First-principles data

At the r2SCANh level, RbLaAlF$_{7}$ (P2$_{1}$) shows a net magnetization of 0.00 μB per atom.
According to r²SCAN, Mn$_{2}$Fe$_{2}$Co (P4/nmm) has a mean atomic volume of 12.2 Å³ per atom.